{"formula": "Sr2YPt4Sn3", "sg": "P-4m2", "xc": "DFT-r2SCAN", "interband part of Im ε(ω) at a photon energy of 0.5 eV": 71, "interband part of Im ε(ω) at a photon energy of 0.75 eV": 49, "interband part of Im ε(ω) at a photon energy of 1 eV": 30, "interband part of Im ε(ω) at a photon energy of 1.25 eV": 21, "interband part of Im ε(ω) at a photon energy of 1.5 eV": 19, "interband part of Im ε(ω) at a photon energy of 2 eV": 11}
{"formula": "filled skutterudite BaPt4Ge12", "xc": "DFT-r2SCAN", "interband part of Im ε(ω) at a photon energy of 0.5 eV": 129, "interband part of Im ε(ω) at a photon energy of 0.75 eV": 79, "interband part of Im ε(ω) at a photon energy of 1 eV": 58, "interband part of Im ε(ω) at a photon energy of 1.25 eV": 28, "interband part of Im ε(ω) at a photon energy of 1.5 eV": 14, "interband part of Im ε(ω) at a photon energy of 2 eV": 12}
{"formula": "La2AlGe3", "sg": "Imm2", "xc": "DFT-r2SCAN", "interband part of Im ε(ω) at a photon energy of 0.5 eV": 63, "interband part of Im ε(ω) at a photon energy of 0.75 eV": 40, "interband part of Im ε(ω) at a photon energy of 1 eV": 39, "interband part of Im ε(ω) at a photon energy of 1.25 eV": 26, "interband part of Im ε(ω) at a photon energy of 1.5 eV": 23, "interband part of Im ε(ω) at a photon energy of 2 eV": 14}
{"formula": "K2SrInAs2", "sg": "Pmc2_1", "xc": "r2SCAN+rVV10", "interband part of Im ε(ω) at a photon energy of 3 eV": 8.7, "interband part of Im ε(ω) at a photon energy of 5 eV": 6.2}
{"formula": "Y3Rh3InSn2", "sg": "Amm2", "xc": "DFT-r2SCAN", "interband part of Im ε(ω) at a photon energy of 0.5 eV": 44, "interband part of Im ε(ω) at a photon energy of 0.75 eV": 33, "interband part of Im ε(ω) at a photon energy of 1 eV": 31, "interband part of Im ε(ω) at a photon energy of 1.25 eV": 21, "interband part of Im ε(ω) at a photon energy of 1.5 eV": 20, "interband part of Im ε(ω) at a photon energy of 2 eV": 16}
{"formula": "Nb4C2AsP", "sg": "P-6m2", "xc": "DFT-r2SCAN", "interband part of Im ε(ω) at a photon energy of 0.5 eV": 27, "interband part of Im ε(ω) at a photon energy of 0.75 eV": 38, "interband part of Im ε(ω) at a photon energy of 1 eV": 40, "interband part of Im ε(ω) at a photon energy of 1.25 eV": 33, "interband part of Im ε(ω) at a photon energy of 1.5 eV": 26, "interband part of Im ε(ω) at a photon energy of 2 eV": 21}
{"formula": "PtCuZnAl", "sg": "F-43m", "xc": "DFT-r2SCAN", "interband part of Im ε(ω) at a photon energy of 3 eV": 10, "interband part of Im ε(ω) at a photon energy of 5 eV": 6.3}
{"formula": "Ti5Si2Sb2", "sg": "Cmce", "xc": "DFT-r2SCAN", "interband part of Im ε(ω) at a photon energy of 0.5 eV": 68, "interband part of Im ε(ω) at a photon energy of 0.75 eV": 53, "interband part of Im ε(ω) at a photon energy of 1 eV": 36, "interband part of Im ε(ω) at a photon energy of 1.25 eV": 25, "interband part of Im ε(ω) at a photon energy of 1.5 eV": 20, "interband part of Im ε(ω) at a photon energy of 2 eV": 15}